First-principles data

DD-PBE0 on HSE06 geometries run on monoclinic ZrO2 in P2_1/c, zirconium-site technetium (Tc_Zr), charge 0, spin 3/2, about C1 symmetry, nucleus: Tc with 6 O at 1.94 to 2.16 Å, part of the defect and with the most spin (remark: not checked against measurements) finished: ⁹⁹Tc quadrupole coupling χ = eQV_zz/h = -11.5 MHz